Calculated properties

Al1 Ba1 In1 Po4 [#93]
functional: SOGGA
total-energy difference E − E(ordered I222): 1.883 meV atom⁻¹